Calculated properties

compound & symmetry & system & functional & remark & result \\
\hline
interstitial Be in amorphous Ru$_{50}$Ta$_{50}$ & - & relaxed from the largest voids, site-averaged & r²SCAN & a learned potential made the glass & magnetic moment of Be (at rest) 0 μB; distance from Be to its nearest atom (at rest) 2.25 Å \\
Al$_{3}$Ru$_{2}$ & I4/mmm, No. 139 & Be diffusion by exchange with a vacancy, replacing ruthenium, with a ruthenium-site vacancy as its partner & r²SCAN & - & magnetic moment of Be (in the lowest state) 0 μB; relaxation volume (in the lowest state) -2.1 Å³; shortest Be-Al distance (in the lowest state) 2.53 Å; shortest Be-Ru distance (in the lowest state) 2.69 Å \\